Simulation summary

We ran ωB97M-V//ωB97X-D3(BJ) on the reaction S(O)H(g) + e⁻ → SH(g) + O⁻(g) (remark: not checked against measurements) and found that its 0 K thermochemical limit for the reaction is 2.76 eV.

When the WCl3(NH2)⁺ + Cl + 2e⁻ channel in electron ionization of gaseous WCl4(NH2) is calculated with r2SCAN-D4//ωB97X-D3(BJ) (remark: not checked against measurements), the 0 K thermochemical limit for the reaction is 10.72 eV.

When the gas-phase dissociative ionization e⁻ + Si(SiH3)F → SiF⁺ + SiH3 + 2 e⁻ is calculated with CCSD(T)//ωB97X-D3(BJ) (remark: not checked against measurements), the 0 K thermochemical limit for the reaction is 9.75 eV.

When the Zn(NH2)⁺ + H + 2e⁻ channel in electron ionization of gaseous ZnH(NH2) is calculated with B2GP-PLYP-D3(BJ)//ωB97X-D3(BJ) (remark: not checked against measurements), the 0 K thermochemical limit for the reaction is 11.34 eV.

When the gas-phase dissociative ionization e⁻ + GaMe2(hfac) → GaMe2 + hfac⁺ (rearranged) + 2 e⁻ (hfac: hexafluoroacetylacetonato) is calculated with r2SCAN-D4//ωB97X-D3(BJ) (remark: not checked against measurements), the 0 K thermochemical limit for the reaction is 14.91 eV.

We ran ωB97M-V//ωB97X-D3(BJ) on the gas-phase dissociative electron attachment e⁻ + Ru(dmbd)(CO)2 → Ru(dmbd)(CO)⁻ + CO (dmbd: 2,3-dimethylbutadiene) (remark: not checked against measurements) and found that its 0 K thermochemical limit for the reaction is 1.05 eV.

We ran PBE0-D3(BJ)//ωB97X-D3(BJ) on the electron-induced breakup of a free Zn(CF3) molecule into atomic zinc, the CF3⁺ cation and 2 outgoing electrons (remark: not checked against measurements) and found that its 0 K thermochemical limit for the reaction is 9.76 eV.

We ran CCSD(T)//ωB97X-D3(BJ) on the gas-phase dissociative electron attachment e⁻ + Bi(NMe2)2 → Bi(NMe2) + NMe2⁻ (remark: not checked against measurements; a ground state's spin is unsure) and found that its 0 K thermochemical limit for the reaction is 0.94 eV.

We ran B2GP-PLYP-D3(BJ)//ωB97X-D3(BJ) on the gas-phase ion-pair formation e⁻ + Si(iBu)Cl3 → SiCl3⁻ + iBu⁺ (rearranged) + e⁻ (remark: not checked against measurements) and found that its 0 K thermochemical limit for the reaction is 7.46 eV.

When the gas-phase ion-pair formation e⁻ + nBuOH → CH3CH2CH2CHOH⁺ + H⁻ + e⁻ (parent molecule: 1-butanol) is calculated with B2GP-PLYP-D3(BJ)//ωB97X-D3(BJ) (remark: not checked against measurements), the 0 K thermochemical limit for the reaction is 9.85 eV.

When the gas-phase dissociative electron attachment e⁻ + Ir(EtCp)2 → Ir(EtCp) + EtCp⁻ is calculated with r2SCAN-D4//ωB97X-D3(BJ) (remark: not checked against measurements), the 0 K thermochemical limit for the reaction is 2.84 eV.

We ran ωB97M-V//ωB97X-D3(BJ) on the gas-phase ion-pair formation e⁻ + SnCl3(OH) → SnCl2(OH)⁺ + Cl⁻ + e⁻ (remark: not checked against measurements) and found that its 0 K thermochemical limit for the reaction is 8.50 eV.

When the polar dissociation of an isolated Si(SiH3)F molecule to SiF⁺ and SiH3⁻ by electron impact is calculated with CCSD(T)//ωB97X-D3(BJ) (remark: not checked against measurements), the 0 K thermochemical limit for the reaction is 8.37 eV.

When the gas-phase dissociative ionization e⁻ + CF3COMe → CF3C(O)CH2⁺ (rearranged) + H + 2 e⁻ (parent molecule: 1,1,1-trifluoroacetone) is calculated with ωB97M-V//ωB97X-D3(BJ), the 0 K thermochemical limit for the reaction is 13.66 eV.

We ran B2GP-PLYP-D3(BJ)//ωB97X-D3(BJ) on the gas-phase dissociative electron attachment e⁻ + SiCpCl → SiCl + Cp⁻ (remark: not checked against measurements) and found that its 0 K thermochemical limit for the reaction is 1.39 eV.

We ran CCSD(T)//ωB97X-D3(BJ) on the gas-phase dissociative electron attachment e⁻ + ZnH(tBu) → Zn(tBu) + H⁻ (remark: not checked against measurements) and found that its 0 K thermochemical limit for the reaction is 2.49 eV.

We ran ωB97M-V//ωB97X-D3(BJ) on the reaction RhH(OAc)2(g) + e⁻ → Rh(OAc)2(g) + H⁻(g) (remark: not checked against measurements) and found that its 0 K thermochemical limit for the reaction is 1.73 eV.

When dissociative electron attachment to gas-phase AsOCl2 yielding AsCl2⁻ + O is calculated with r2SCAN-D4//ωB97X-D3(BJ) (remark: not checked against measurements; a ground state's spin is unsure), the 0 K thermochemical limit for the reaction is 1.89 eV.

When the gas-phase dissociative electron attachment e⁻ + ZnCl(Me-amd) → ZnCl⁻ + Me-amd (Me-amd: N,N'-dimethylacetamidinato) is calculated with PBE0-D3(BJ)//ωB97X-D3(BJ) (remark: not checked against measurements), the 0 K thermochemical limit for the reaction is 1.50 eV.

When the electron-induced loss of a singly charged fluorine cation from gas-phase TiFCl3 leaving neutral TiCl3 and 2 free electrons is calculated with CCSD(T)//ωB97X-D3(BJ) (remark: not checked against measurements; some of this molecule's thresholds have a large triples correction), the 0 K thermochemical limit for the reaction is 22.91 eV.

When the gas-phase ion-pair formation e⁻ + 4-ClC6H4NH2 → C6H4Cl⁺ (SMILES Clc1cc[c]cc1) + NH2⁻ + e⁻ (parent molecule: 4-chloroaniline) is calculated with r2SCAN-D4//ωB97X-D3(BJ) (remark: not checked against measurements), the 0 K thermochemical limit for the reaction is 12.20 eV.

We ran ωB97M-V//ωB97X-D3(BJ) on the gas-phase dissociative electron attachment e⁻ + ZnH(OMe) → ZnH⁻ + OCH3 (remark: not checked against measurements) and found that its 0 K thermochemical limit for the reaction is 2.82 eV.

We ran r2SCAN-D4//ωB97X-D3(BJ) on the gas-phase dissociative electron attachment e⁻ + Si(tBu)Cl2 → Si(tBu)Cl⁻ + Cl (remark: not checked against measurements) and found that its 0 K thermochemical limit for the reaction is 2.56 eV.

We ran ωB97M-V//ωB97X-D3(BJ) on the gas-phase DEA channel ZrF3(OH) + e⁻ → ZrF3 + OH⁻ (remark: not checked against measurements) and found that its 0 K thermochemical limit for the reaction is 3.83 eV.

We ran B2GP-PLYP-D3(BJ)//ωB97X-D3(BJ) on the gas-phase dissociative ionization e⁻ + Ni(CO)(PH3) → Ni(PH3)⁺ + CO + 2 e⁻ (remark: not checked against measurements) and found that its 0 K thermochemical limit for the reaction is 9.69 eV.

When the gas-phase ion-pair formation e⁻ + C5F12 → n-C3F7⁻ + C2F5⁺ + e⁻ (parent molecule: perfluoropentane) is calculated with B2GP-PLYP-D3(BJ)//ωB97X-D3(BJ) (remark: not checked against measurements), the 0 K thermochemical limit for the reaction is 10.91 eV.

We ran ωB97M-V//ωB97X-D3(BJ) on the electron-induced dipolar dissociation of gaseous C2H3Cl into H⁻ and rearranged CHClCH⁺ (parent molecule: chloroethylene) (remark: not checked against measurements) and found that its 0 K thermochemical limit for the reaction is 11.88 eV.

When the gas-phase dissociative ionization e⁻ + n-C3F7 → C2F5⁺ + CF2 + 2 e⁻ (parent molecule: heptafluoropropyl radical) is calculated with B2GP-PLYP-D3(BJ)//ωB97X-D3(BJ) (remark: not checked against measurements), the 0 K thermochemical limit for the reaction is 11.58 eV.

We ran ωB97M-V//ωB97X-D3(BJ) on the gas-phase DEA channel GeH3(CF3) + e⁻ → GeH3 + CF3⁻ (remark: not checked against measurements) and found that its 0 K thermochemical limit for the reaction is 1.47 eV.

When the gas-phase dissociative ionization e⁻ + GeH(vinyl) → GeH⁺ + C2H3 + 2 e⁻ is calculated with B2GP-PLYP-D3(BJ)//ωB97X-D3(BJ) (remark: not checked against measurements), the 0 K thermochemical limit for the reaction is 10.93 eV.

We ran PBE0-D3(BJ)//ωB97X-D3(BJ) on the gas-phase dissociative electron attachment e⁻ + Te(tBu)2 → Te(tBu) + tBu⁻ (remark: not checked against measurements) and found that its 0 K thermochemical limit for the reaction is 2.06 eV.

When dissociative ionization of gaseous Rh(PF3) by electron impact yielding Rh⁺ + PF3 + 2 e⁻ is calculated with PBE0-D3(BJ)//ωB97X-D3(BJ) (remark: not checked against measurements; an atom's spin-orbit lowering may be too small), the 0 K thermochemical limit for the reaction is 9.69 eV.